Simulation summary

At the r2SCAN+rVV10 level, P63/mmc Ti(0001) on 6H SiC(10-10) shows a minimum interfacial distance of 2.24 angstrom and an interface dipole barrier of 0.123 eV.
According to r2SCAN+rVV10, Fm-3m CaF2(110) on Cmce LaOS(201) has a separation work of 0.746 J/m2, a minimum interfacial distance of 2.24 angstrom and an interface dipole barrier of -1.24 eV.
According to HSE06 with spin–orbit coupling, In0.3125Ga0.6875As/Al0.625Ga0.375As0.25Sb0.75, (001) orientation, at the in-plane lattice constant of In0.375Al0.625As has a CBO (Al0.625Ga0.375As0.25Sb0.75 relative to In0.3125Ga0.6875As) of 0.815 eV, a VBO (In0.3125Ga0.6875As relative to Al0.625Ga0.375As0.25Sb0.75) of -0.439 eV, a calculated band gap of In0.3125Ga0.6875As of 0.719 eV and a calculated band gap of Al0.625Ga0.375As0.25Sb0.75 of 1.09 eV.
At the r2SCAN+rVV10 with HSE06 band edges level, a F-43m BeS(110)/Cmcm Al2TiO5(010) junction shows a VBO (BeS relative to Al2TiO5) of 2.60 eV and a CBO (BeS relative to Al2TiO5) of 1.96 eV.
According to a learned potential, on a structure that it relaxed and DFT didn't, AlWO4 (space group C2/m) (partner: Ni(111)) has an adhesion work with the nickel (111) surface predicted by a machine-learned interatomic potential on its own optimized geometry, without DFT optimization of 1.03 J/m2, a MLIP wetting ratio with Ni(111) (MLIP-relaxed structure, no DFT relaxation) of 0.22 and a γ_int with Ni(111) (MLIP energy and relaxation, not DFT-relaxed) of 2.51 J/m2.
According to r2SCAN+rVV10, Fm-3m Li2S(110) on C2 BaTi2O5(10-1) has a separation work of 1.09 J/m2, a minimum interfacial distance of 1.89 angstrom and an interface dipole barrier of -0.0250 eV.
At the r²SCAN level, ZrTe (space group P-6m2) shows a formation energy of -1.04 eV per atom.
According to r2SCAN+rVV10 with HSE06 band edges, Im-3m Fe(100) on Fm-3m K2Te(111), fit 2 (remark: this method failed a lab check: a barrier's change between two metals on one substrate) has an electron injection barrier of 0.0944 eV and a hole injection barrier of 2.69 eV.
In the lab, the interface of ZnS with GaP shows a valence band offset of 0.83 eV (GaP's edge is the higher). According to r2SCAN+rVV10 with HSE06 band edges, a F-43m ZnS(110)/F-43m GaP(110) junction has a VBO (ZnS relative to GaP) of -1.09 eV and a CBO (ZnS relative to GaP) of 0.0994 eV.
At the HSE06 with spin–orbit coupling level, In0.9375Ga0.0625As/AlAs0.125Sb0.875, (001) orientation, at the in-plane lattice constant of GaSb shows a CBO (AlAs0.125Sb0.875 relative to In0.9375Ga0.0625As) of 1.38 eV, a VBO (In0.9375Ga0.0625As relative to AlAs0.125Sb0.875) of -0.112 eV, a calculated band gap of In0.9375Ga0.0625As of 0.241 eV and a calculated band gap of AlAs0.125Sb0.875 of 1.51 eV.
At the r²SCAN level, HfFeSb (space group F-43m) shows an incompressibility of 127 GPa.
According to r2SCAN+rVV10 with HSE06 band edges, a Pm-3m YB6(111) contact on Pm-3m BaZrO3(100) (remark: this method failed a lab check: a barrier's change between two metals on one substrate) has an electron injection barrier of 1.10 eV and a hole injection barrier of 3.58 eV.
At the HSE06 with spin–orbit coupling level, GaAs0.6875Sb0.3125/In0.0625Al0.8125Ga0.125As on In0.0625Al0.375Ga0.5625As(001) shows a CBO (In0.0625Al0.8125Ga0.125As relative to GaAs0.6875Sb0.3125) of 0.179 eV, a VBO (GaAs0.6875Sb0.3125 relative to In0.0625Al0.8125Ga0.125As) of 0.906 eV, a calculated band gap of GaAs0.6875Sb0.3125 of 0.887 eV and a calculated band gap of In0.0625Al0.8125Ga0.125As of 1.97 eV.
At the r2SCAN with hybrid band edges level, an amorphous Zr0.6Ca0.4O0.97N0.42/4H-SiC gate stack (remark: a learned potential made the glass; this method failed a lab check: barrier for electrons) shows a CBO (Zr0.6Ca0.4O0.97N0.42 relative to 4H-SiC) of 0.107 eV.
At the r2SCAN+rVV10 level, Pnma CaSnO3(010) on Fm-3m Ba2MgWO6(100) shows a separation work of 2.77 J/m2, a minimum interfacial distance of 2.03 angstrom and an interface dipole barrier of 2.45 eV.
At the r2SCAN+rVV10 with HSE06 band edges level, a Pm-3n Nb3Ge(100) contact on Fm-3m LiCl(100) (remark: this method failed a lab check: a barrier's change between two metals on one substrate) shows an electron injection barrier of 2.78 eV and a hole injection barrier of 5.11 eV.
According to r2SCAN+rVV10 with HSE06 band edges, a Fm-3m BaF2(110)/Pa-3 MgSe2(100) junction has a VBO (BaF2 relative to MgSe2) of -3.89 eV and a CBO (BaF2 relative to MgSe2) of 2.28 eV.
At the HSE06 with spin–orbit coupling level, In0.25Ga0.75As/AlP, (001) orientation, at the in-plane lattice constant of GaAs shows a CBO (AlP relative to In0.25Ga0.75As) of -0.0721 eV, a VBO (In0.25Ga0.75As relative to AlP) of 1.01 eV, a calculated band gap of In0.25Ga0.75As of 0.950 eV and a calculated band gap of AlP of 1.89 eV.
At the r²SCAN level, Hf5CuAl3 (space group P63/mcm) shows a net magnetic moment μ of 0.04 μ_B/atom.
According to r2SCAN+rVV10 with HSE06 band edges, a Fm-3m Ir(111) contact on Fm-3m ZrO2(111) (remark: this method failed a lab check: a barrier's change between two metals on one substrate) has an electron injection barrier of 2.17 eV and a hole injection barrier of 2.83 eV.
According to r2SCAN+rVV10 with HSE06 band edges, a R-3 CaPdF6(10-11)/P43212 ZnP2(001) junction has a VBO (CaPdF6 relative to ZnP2) of -2.57 eV and a CBO (CaPdF6 relative to ZnP2) of -0.256 eV.
At the r²SCAN level, ordered In0.8Ga0.2N (space group P21) shows an effective hole mass mh* along the direction of largest mass of 1.67 m_e, a vertical energy spacing from the valence band edge to the next band below of 0.00 eV, a smallest separation ΔE_min to the next band for near-edge hole states of 0.00 eV and an energy separation between the VBM and the opposite-spin valence band edge of 0.00 eV.
At the r2SCAN+rVV10 level, P42/mnm TiO2(110) on Fm-3m ZrO2(110) shows a separation work of 1.42 J/m2, a minimum interfacial distance of 1.73 angstrom and an interface dipole barrier of 1.80 eV.
At the r2SCAN+rVV10 level, Fm-3m LaMg3(110) on P63mc AlN(11-20) (remark: this method failed a lab check: work of separation) shows a separation work of 1.77 J/m2.
At the r2SCAN+rVV10 level, Fm-3m Au(100) on Pm-3m TlBr(110), lattice match 3 (remark: this method failed a lab check: work of separation) shows a separation work of 0.801 J/m2.
According to r2SCAN+rVV10 with HSE06 band edges, a Fm-3m BaS(100)/F-43m InSb(100) junction has a VBO (BaS relative to InSb) of -2.21 eV and a CBO (BaS relative to InSb) of 0.766 eV.
At the HSE06 with spin–orbit coupling level, GaAs0.6875Sb0.3125/GaAs0.9375Sb0.0625, (001) orientation, at the in-plane lattice constant of AlAs0.875Sb0.125 shows a CBO (GaAs0.9375Sb0.0625 relative to GaAs0.6875Sb0.3125) of -0.144 eV, a VBO (GaAs0.6875Sb0.3125 relative to GaAs0.9375Sb0.0625) of 0.279 eV, a calculated band gap of GaAs0.6875Sb0.3125 of 0.862 eV and a calculated band gap of GaAs0.9375Sb0.0625 of 0.998 eV.
At the r²SCAN level, YBiHf2O8 (space group P2) shows an electronic part of the relative permittivity at the r²SCAN level of 4.74.
At the r2SCAN+rVV10 level, P63/mmc Be(10-10) on Pnma Mg2SiO4(100) shows a minimum interfacial distance of 1.65 angstrom and an interface dipole barrier of 1.95 eV.
According to r2SCAN+rVV10 with HSE06 band edges, a Fm-3m LiBr(100)/R-3m YOF(0001) junction has a VBO (LiBr relative to YOF) of 1.16 eV and a CBO (LiBr relative to YOF) of 0.631 eV.
According to r2SCAN+rVV10, Im-3m Mo(110) on R-3m PtCoO2(01-12) has a separation work of 3.86 J/m2, a minimum interfacial distance of 2.00 angstrom and an interfacial contact potential of -0.315 eV.
According to r2SCAN+rVV10, Fm-3m SrS(100) on Pnma SrH2(011) has a separation work of 0.617 J/m2, a minimum interfacial distance of 2.48 angstrom and an interface dipole barrier of -0.125 eV.